Simulation summary

Q: What does r2SCAN give for orthorhombic VRbB₂O₆ (space group No. 33)?
A: The static εr is 9.

Task: estimate the an optimally tuned hybrid with spin-orbit coupling result for orthorhombic Rb₂O (space group No. 62).
Answer: calculated electronic band gap 4.2 eV

Q: What does r2SCAN give for monoclinic LiKSeO₃ (space group No. 9)?
A: The net magnetization is 0.0 Bohr magnetons per atom.

Q: What does perturbation theory (r2SCAN) give for trigonal AlSrGeH (space group No. 156) (temperature: 300, bands: hse06, carriers: holes, doping: 19)?
A: The optical dielectric constant (AMSET input) is 11.4.

Q: What does r2SCAN give for tetragonal Mn₂NaSbS (space group No. 99)?
A: The V/N is 25 A^3/atom.

Task: estimate the PBEsol result for trigonal PdH (space group No. 156).
Answer: logarithmic average phonon frequency ω_log 27.1 meV, London magnetic penetration depth of the defect-free crystal 38 nm, ξ_clean 392 nm, relative spread of the superconducting gap Δk across the Fermi surface 76 % and twice the first moment of the Eliashberg function α²F(ω) 1533 meV²

Task: estimate the HSE06 result for monoclinic MgYb₂F₆ (space group No. 14).
Answer: calculated minimum direct energy gap 2.31 eV

Q: What does HSE06 give for cubic TiSr₂GeO₆ (space group No. 225)?
A: The calculated minimum direct energy gap is 4.40 eV.